Computed values

Calculations on a neutral Li vacancy (site 2 of 5) in Li8TeSe3O16 (P2) (28-atom cell) with WC (remark: doubtful) yield a calculated largest energy gap near the Fermi level of 2.101 eV. Calculations on a neutral Pd vacancy in Ba₂Sr₂Pd (P4/mmm, tetragonal) (simulation box of 30 atoms) with HSE06 hybrid DFT yield a density of states within about 0.4 eV of the Fermi energy of 0.748 states/eV per atom. Calculations on ZrNiCuAl (F-43m, cubic) with EAM (force field) yield a lowest optical phonon frequency at Γ (imaginary shown as negative) of 161.5 cm^-1. With DFT (PBEsol), we obtain for CoNiCu (P4/nmm, tetragonal) a K0 of 210 GPa.